Calculated properties

Formula, Symmetry, Case, Functional, Remark, Result
bare W(110), -, "surface W atom (bonded to 10 W, and to 2 C and Ru of the adsorbate; 0.1 Å above the adsorbate-free surface's top heavy atom) beside intact adsorbed RuCp2, coverage 0.88 per nm²", r²SCAN on r²SCAN+rVV10 geometries, "partly dissociated, with a bond stretched by over 18%", "Bader charge of W (ground state) 0.43 e; Bader charge of W (with the core hole, counting its charge) -0.17 e"
2H-WSe2, P63/mmc, "Cl on Se's site next to a vacancy of Se, 2H polytype, at the measured lattice, charge -1", DFT-r2SCAN, -, Bader charge of W (mean over 2 atoms 1.7 Å from the defect's centre) 0.93 e; Bader charge of W (one atom 1.8 Å from the defect's centre) 0.91 e; Bader charge of Se (mean over 2 atoms 3.5 Å from the defect's centre) -0.58 e; Bader charge of Se (mean over 4 atoms 3.6 Å from the defect's centre) -0.56 e; Bader charge of Se (mean over 6 atoms 3.7 Å from the defect's centre) -0.55 e; Bader charge of W (one atom 3.8 Å from the defect's centre) 1.04 e